With rVV10, we obtain for a 2D slab of Se10SnZr4 (space group C2/m) (2-layer slab) a cleaving energy of 0.4 J/m2.